Computed values

* Ta2Nb2Pd (space group Fmmm): r²SCAN shear elastic modulus 45.2 GPa, modulus of elasticity in tension 126 GPa, transverse contraction ratio 0.39, mass per unit volume 12.5 g cm⁻³, inverse volume compressibility 191 GPa, universal anisotropy factor AU 1.0